DFT results

β-Ga2O3 (C2/m), Li on Ga's site next to Zn on Ga's site by DFT (r2SCAN) => pair binding energy (positive = bound) for (Li_Ga-Zn_Ga)⁰ formed from Li_Ga⁺¹ + Zn_Ga⁻¹ 0.67 eV, pair binding energy (positive = bound) for (Li_Ga-Zn_Ga)⁻¹ formed from Li_Ga⁰ + Zn_Ga⁻¹ 0.35 eV, pair binding energy (positive = bound) for (Li_Ga-Zn_Ga)⁻² formed from Li_Ga⁻¹ + Zn_Ga⁻¹ -0.09 eV, pair binding energy (positive = bound) for (Li_Ga-Zn_Ga)⁻³ formed from Li_Ga⁻² + Zn_Ga⁻¹ -0.79 eV
CaF2 (Fm-3m), Y on Ca's site next to interstitial H by PBE0 (remark: the host may rearrange around Y_Ca–H_i(-1)) => pair binding energy (positive = bound) for (Y_Ca-Hᵢ)⁻¹ formed from Y_Ca⁰ + Hᵢ⁻¹ 0.62 eV